Simulation summary

According to r²SCAN, Ca2HfSnO6 (Fm-3m, no. 225) (at 4.5 GPa) (remark: doubtful) has a mh* (harmonic average over directions) of 1.188 mₑ. According to GGA-PBE, Co2Ni2GeSi3 (Pm, no. 6) has a theoretical density of 6.593 g/cm^3, a mean nearest-neighbour (NN) spacing of 2.293 Å, a lattice parameter along the a axis of 5.277 Å, a b-axis lattice constant of 3.197 Å, a c-axis lattice parameter of 5.854 Å and a lattice parameter β (conventional cell) of 90.08 °. According to WC, α-Fe has a total magnetic moment per atom of 2.07 Bohr magnetons per atom. Measurements on Fe (Im-3m) find a saturation moment per atom of 2.2 μB (bulk). According to SevenNet-l3i5 (machine-learned potential), RuTiCN (P3m1, no. 156) has an average volume per atom of 10.3 Å³/atom. According to GGA-PBE, CoNiCuAl (I-4m2, no. 119) has an electronic DOS in a window of about ±0.2 eV centered on the Fermi energy of 1.197 states/eV per atom, an average vF of 1.849 10⁵ m/s, a spin polarization near the Fermi level of -63.89 % and a largest on-site spin moment of 0.726 Bohr magnetons. At the LDA level, GeSSe (P-3m1, no. 164) (remark: doubtful: it includes the strain energy of another functional's geometry) shows an E_form of -0.25 eV atom⁻¹. At the rev-vdW-DF2 level, CrPS4 (C2/m, no. 12) (-2.25% biaxial strain in the (001) plane) shows a total magnetic moment per atom of 0.50 Bohr magnetons per atom. According to GGA-PBE, RuCo5Ni (Cm) (+2.4% uniaxial strain along [010], other dimensions held) has an electronic DOS in a window of about ±0.2 eV centered on the Fermi energy of 1.432 states/eV per atom, a spin polarization near the Fermi level of -43.94 %, a largest on-site spin moment of 1.830 Bohr magnetons, an E_strain of 7.151 meV/atom and an applied uniaxial stress (σ > 0 for tension) of 7.949 GPa. According to PET-OMAD-S (machine-learned potential), In4AlAs5 (R3m, no. 160) has an average volume per atom of 27.1 Å³/atom. At the MACE-MPA-0 (machine-learned potential) level, GeSi3O8 (C2) (-1.6% uniaxial strain along [010]) shows an average volume per atom of 15.4 Å³/atom. At the r²SCAN level, CSi7 (Amm2, no. 38) (+1.2% biaxial strain in the (100) plane) shows a distance from C to its farthest first-shell neighbor of 2.134 Å and a lattice strain Δd/d0 of the (100) planes of -0.592 %. According to r²SCAN, Bi2RuTiO6 (R3) has an effective mass of electrons of 0.32 mₑ. At the HSE level, a two-dimensional structure of SnS2 shows a calculated lowest direct band-gap energy E_dir of 2.666 eV. According to GGA-PBE, Y4Pd4AlBi (P4/m, no. 83) has an average volume per atom of 22.4 Å³/atom. According to revTPSS, Ti3V2Si3 (P63/mcm, no. 193) (+3% biaxial strain in the (10-10) plane) has an electronic DOS in a window of about ±0.4 eV centered on the Fermi energy of 0.694 states/eV per atom. According to GGA-PBE, HfNi12Ga3 (P4/mmm, no. 123) (+2% biaxial strain in the (001) plane) has a largest on-site spin moment of 0.004 Bohr magnetons. At the r²SCAN level, Cd3SeTe2 (P-6m2, no. 187) shows an electronic DOS in a window of about ±0.2 eV centered on the Fermi energy of 0.219 states/eV per atom. At the GGA-PBEsol level, cubic perovskite CaNbO3 (Pm-3m, no. 221) shows an E_form of -2.83 eV atom⁻¹. According to GGA-PBE, CsInOS (Pmm2, no. 25) (at 1.5 GPa) has a lattice parameter along the a axis of 3.614 Å, a b-axis lattice constant of 4.078 Å, a c-axis lattice parameter of 7.287 Å, a theoretical density of 4.574 g/cm^3, a mean nearest-neighbour (NN) spacing of 2.393 Å and a shortest Cs nearest-neighbour distance of 2.826 Å. At the MACE-MPA-0 (machine-learned potential) level, Ti4VCN4 (Immm, no. 71) (+0.8% biaxial strain in the (001) plane) shows an E_strain of 2.145 meV/atom and an average in-plane stress (tensile positive) of 4.496 GPa. According to MS2, Ge3As4 (P63/m) (remark: doubtful: it includes the strain energy of another functional's geometry) has an E_form of 0.23 eV atom⁻¹. At the GGA-PBE level, TbV2Fe10 (Immm) (remark: 4f levels left out) shows a calculated band gap on the k-point mesh, which may exceed the true gap (0 if below 0.1 eV) of 0.00 eV. At the LDA level, K2ZnZrS4 (F-43m) shows an average volume per atom of 36.0 Å³/atom. According to LDA, Mg2SnPF3 (P4/mmm, no. 123) has a calculated energy gap of 0.00 eV.